compound	system	theory	remark	result
non-crystalline Ta₂O₅ with 4.7 surface OH groups per square nanometer	reaction HfCp(OMe)3 → Hf(C5H5)(OMe)2* + OMe* (HfCp(OMe)3 = (cyclopentadienyl)trimethoxohafnium), supercell area of 1.27 nm²	r2SCAN+rVV10	crowded by its periodic images; one patch of a glass that a learned potential made; the saddle may be that of another motion; the slab has a lower form	Bader charge of the reacting Ta atom at the transition state 3.04 e; Bader charge of the reacting Hf atom at the transition state 2.54 e
W (110), bare	reaction TaCl5 → TaCl4* + Cl* at a full inhibitor layer of aniline (bound by aniline → C6H6N* + ½ H2; 2.0 per nm²), less one molecule per cell,, supercell area of 1.48 nm²	r2SCAN+rVV10	the inhibitors move aside, over an unknown barrier	Bader charge of the reacting Ta atom at the transition state 1.61 e; Bader charge of the reacting Cl atom at the transition state -0.66 e